HSE06+D3(BJ) run on ordered SnTe1.5S0.5 (Fmm2, #42) finished: mean atomic volume = 32.0 Å3/atom
r²SCAN run on Au4In3Sb3 (P3m1, #156), (11-20) surface, 9.1-Å-thick slab finished: electronic DOS in a window of about ±0.2 eV centered on the Fermi energy = 0.378 states/eV per atom